First-principles data

Nb5Al2C3 (space group #166) was studied in GGA-PBE (remark: doubtful), where its DOS within ~0.2 eV of EF equals 0.330 states/eV per atom. Within PET-MAD-S 1.6 (machine-learned potential), HfMoN2 (space group #187) (-2% equibiaxial strain in (0001)) is found to have a softest optical mode frequency at q = 0 (negative if unstable) of 146.8 cm-1.